Calculations on the (001) surface of Pd2Al (I4/mmm) (14.8 Å film) with hybrid DFT (HSE06) (remark: doubtful) yield a density of states N(E) averaged over approximately E_F ± 0.2 eV of 0.359 states/eV per atom.
With DFT (r2SCAN), we obtain for Al6AuSr (No. 123) a lattice parameter along the a axis of 4.343 Å, a lattice parameter c of 8.658 Å, a density of 4.541 g cm⁻³, a mean nearest-neighbour distance of 2.710 Å and an average distance between Au and its 8 nearest neighbours of 2.626 Å.
Calculations on a (101)-oriented surface of Ru3MoSi2 (No. 123) (11.0 Å thick layer) with DFT (LDA) yield a work function of 4.60 eV.
Calculations on an As dopant on a Se site (As(Se)) in CdMgSe2 (No. 115) (substitution level 1/16) with hybrid DFT (HSE06) yield a calculated largest gap near E_F of 1.016 eV, a calculated E_LUMO − E_HOMO of 0.944 eV, a total spin magnetic moment of the cell of 1 Bohr magnetons and a maximum local spin moment of 0.385 Bohr magnetons.